Crystal  System  Functional  Remark  Result
attack of H<sub>2</sub>PO<sub>4</sub>⁻ in water that splits the Si–O bond of the anionic borosilicate glass model cluster [Si(OH)<sub>3</sub>–OB(OH)<sub>3</sub>]⁻  3 further explicit waters, etchant at 1 mol/L, an alternative to the lowest path found, associative path  PBE0-D3(BJ)/SMD//B3LYP-D4  this method missed its lab check; continuum solvation is poor at so high a charge  Gibbs free energy barrier at 25 °C (largest rise from the reactants or any preceding minimum) 62.0 kJ mol⁻¹
encounter complex in the gas-phase protolytic reaction of WBr5 with CH3SH yielding W(CH3S)Br4 and HBr  spin multiplicity 2  PBE0-D3(BJ)//ωB97X-D3(BJ)  not checked against measurements; strong spin-orbit coupling is left out  relative enthalpy at 298 K (vs. separated reactants) -76.5 kJ mol⁻¹
additional F atom in a-Ru<sub>80</sub>P<sub>20</sub>  mean over cells, most stable site half filled in equilibrium with ideal F2 gas  r²SCAN  not checked against measurements; a most stable site has a host atom moved to another place, and a lower one may have been missed; a learned potential made the glass  log10 of the gas pressure in bar at 25 °C -20.6; log10 of the gas pressure in bar at 100 °C -14.8; log10 of the gas pressure in bar at 400 °C -4.6
zircon (ZrSiO<sub>4</sub>)  pair made of aluminum at the silicon position and an oxygen vacancy, charge 0, spin 1/2, about Cs symmetry, nucleus: O with 1 Al at 1.72 Å and 2 Zr at 2.05 to 2.22 Å, 1.72 Å from the atom with the most spin, mean of 2 alike  r²SCAN on HSE06 geometries  -  ¹⁷O quadrupole coupling constant 1.32 MHz; Voronoi spin population of the atom 0.022 electrons